Simulation summary

PBEsol run on AgSn2InTe4 (space group P2/m, no. 10), (100) in-plane biaxial strain of -1.5% finished: calculated band gap = 0.00 eV